Computed values

r²SCAN+U run on monoclinic La2NiGeO6 in P2_1/c, #14 (remark: without LO-TO splitting) finished: highest zone-center phonon = 705 cm⁻¹